Crystal; Space group; Case; Functional; Result
KCsS; #62; -; DFT-PBEsol; volume per atom 33.7 A^3/atom
SnCd₂K₂P; #99; -; phonons alone in r²SCAN, at 300 K; mean free path of conduction electrons at 300 K with the r2SCAN meta-GGA 12.1 nm
CsSbB₂O₆; #167; -; DFT-r2SCAN; "D_calc 4.27 g/cm^3; formation energy with respect to competing phases 4 meV per atom; crystal binding energy relative to isolated atoms 5.47 eV/atom"
BaZnSe2; Cmc21; -; DFT-r2SCAN; volume per atom 28.2 A^3/atom
Li2CN2; I4/mmm; temperature: 300; Boltzmann equation in PET-MAD (on a structure that the potential relaxed and DFT didn't); thermal-conductivity-weighted median phonon mean free path at 300 K from the BTE with a machine-learning interatomic potential 16.8 nm
BiCa₂O₂Br₃; #63; -; PBE+D3; average electron effective mass 0.65 mₑ
Cs₂BrCl₅; #11; -; r²SCAN+rVV10; "D_calc 3.26 g/cm^3; formation energy with respect to competing phases 6 meV per atom; crystal binding energy relative to isolated atoms 2.53 eV/atom"
SnBF₅; #2; -; DFT-r2SCAN; "highest Γ-point phonon frequency without LO–TO splitting 1114 cm-1; frequency of the most intense Raman mode in the 120–400 cm⁻¹ range 384 cm-1; dS/dΩ of the strongest Raman line within 120–400 cm⁻¹ 28.4 10⁻⁹ per cm and steradian; total Raman scattering efficiency in the 120–400 cm⁻¹ range (excluding LO modes) 65.5 10⁻⁹ per cm and steradian; fraction of the full spectrum's integrated Raman intensity due to the strongest line from 120 to 400 cm⁻¹ 18 %"
Ga₅MgK₄; #44; -; DFT-r2SCAN; ΔEf -0.17 eV/atom
Au₄SrCs; #191; -; DFT-r2SCAN; calculated bandgap 0.00 eV
YSBr; #62; -; DFT-HSE06; calculated lowest direct bandgap 3.92 eV
SrNiPF; P4/nmm; -; DFT-r2SCAN; "D_calc 4.92 g/cm^3; formation energy with respect to competing phases -6 meV per atom; crystal binding energy relative to isolated atoms 4.82 eV/atom; N(EF) 0.36 per eV per atom"